First-principles data

With r²SCAN, we obtain for the (10-12) hexagonal H2 Hg1 Ni1 Pr1 surface in P63/mmc, #194 (different surface termination, without spin polarization) a surface formation energy of 0.94 J/m^2. Calculations on the (100) half-Heusler HfPdSn surface with r²SCAN+rVV10 (remark: may be polar) yield a surface formation energy of 2.07 J/m^2. Calculations on the (102) orthorhombic Ag3 Cs1 Mg1 Te3 surface in Pmm2, #25 with r²SCAN+rVV10 yield a surface formation energy of 0.34 J/m^2. Calculations on the (110) monoclinic Cu1 Ru2 Sn3 Ta3 surface in Cc, #9 with r²SCAN (remark: may be polar) yield a surface formation energy of 1.91 J/m^2. Calculations on the (001) monoclinic Ga2 S4 Zn1 surface in P21/m, #11 with r²SCAN+rVV10 yield a surface formation energy of 0.14 J/m^2. Calculations on the (111) surface of AcIr2 in Fd-3m (another cut) with GGA-PBE yield a surface formation energy of 1.44 J/m^2. With GGA-PBE, we obtain for the (100) surface of LiSe in Fm-3m a surface formation energy of 0.23 J/m^2. With r²SCAN, we obtain for the (001) surface of ThPa3As in I4/mmm a surface formation energy of 0.94 J/m^2.